First-principles data

formula & symmetry & case & method & result \\
\hline
RbAgSnCl$_6$ & P312, No. 149 & - & PET-OMat-S (machine-learned potential) & lowest ω$_{opt}$(Γ) (< 0 if imaginary) 16.89 1/cm \\
MgYCu$_2$ & Fm$\bar{3}$m, No. 225 & lattice fixed to that of MgScCu$_2$ & hybrid DFT (HSE06) & calculated VBM–CBM gap 0.00 eV \\